hydroxylated monoclinic HfO₂(1̄11) slab with a terminal OH density of 2.3 nm⁻² and a bridging OH density of 2.3 nm⁻², bis(ethylcyclopentadienyl)ruthenium adsorbed on a full inhibitor layer of (dimethylamino)trimethylsilane (bound by SiMe3(NMe2) + H* → SiC3H9* + C2H7N; 3.1 per nm²), 1.31 nm² cell | transition-state theory on ωB97M-V//r2SCAN+rVV10 (remark: not checked against measurements; crowded by its periodic images; with estimated vibrations) | log10 of the molecular desorption rate constant in s⁻¹ at 150 °C: 10.4 | log10 of the molecular desorption rate constant in s⁻¹ at 250 °C: 11.9 | log10 of the molecular desorption rate constant in s⁻¹ at 350 °C: 12.9
a-SiO₂ with a surface OH coverage of 4.1 per nm², reaction C4H7O2* + H2 → nPrCOOH + H* at a full inhibitor layer of butanoic acid (bound by nPrCOOH + OH* → C4H7O2* + H2O; 3.4 per nm²), 1.45 nm² cell, gas at 10 Pa | transition-state theory on rev-vdW-DF2//r2SCAN+rVV10 (remark: r2SCAN+rVV10 missed its lab check on layers' densities and losses; a lower path may exist; one patch of a glass that a learned potential made; the loss may only thin the layer; the saddle covers only part of the step; the slab has a lower form) | log10 of net reaction events per site per second at 150 °C, disregarding competing reactions: -15.3 | log10 of net reaction events per site per second at 250 °C, disregarding competing reactions: -12.0 | log10 of net reaction events per site per second at 350 °C, disregarding competing reactions: -9.8 | log10 of net reaction events per site per second at 450 °C, disregarding competing reactions: -8.1
bare TiN(100), reaction Ru(tmm)(CO)3 → Ru(tmm)(CO)2* + CO* (Ru(tmm)(CO)3 = tricarbonyl(trimethylenemethane)ruthenium) at a full inhibitor layer of phenol (bound by phenol → C6H5O* + ½ H2; 5.6 per nm²), 1.78 nm² cell, gas at 10 Pa | transition-state theory on r2SCAN+rVV10 (remark: not checked against measurements; a surface atom is drawn up, over an unknown barrier; from a constrained structure, not a true saddle; with estimated vibrations) | Arrhenius activation energy at 250 °C, relative to the adsorbed state: 5.98 eV | log10(A / s⁻¹) for the reaction from the adsorbed state at 250 °C: 11.3 | common logarithm of the forward reaction rate coefficient (per second, from the adsorbed state) at 250 °C: -46.3 | log10 of the probability of reaction per gas-surface collision at 250 °C: -61.0